Calculated properties

| Crystal | Symmetry | Method | Result |
|---|---|---|---|
| ordered Zr0.2Ti0.8Se2 | P-3m1 | r2SCAN+D3(BJ) | elastic stiffness constant C33 36.67 GPa; elastic stiffness constant C44 14.11 GPa; VRH Poisson's ratio 0.216 |
| NbCr3Al2C2 | P3m1 | HSE | elastic stiffness constant C33 350.9 GPa; elastic stiffness constant C44 168.7 GPa; VRH Poisson's ratio 0.221; longitudinal wave velocity of the polycrystalline aggregate 8.240 km/s; speed of sound (shear waves, polycrystal) 4.930 km/s; ΘD (elastic) 717.3 K |
| FeSb2Ta6 | P-62m | r²SCAN | elastic stiffness constant C33 265.4 GPa; elastic stiffness constant C44 74.01 GPa; VRH Poisson's ratio 0.331; longitudinal wave velocity of the polycrystalline aggregate 4.543 km/s; speed of sound (shear waves, polycrystal) 2.283 km/s; ΘD (elastic) 291.4 K |
| CS2 | P42/mnm | r2SCAN+D3(BJ) | elastic stiffness constant C33 8.52 GPa; elastic stiffness constant C44 3.48 GPa; VRH Poisson's ratio 0.330 |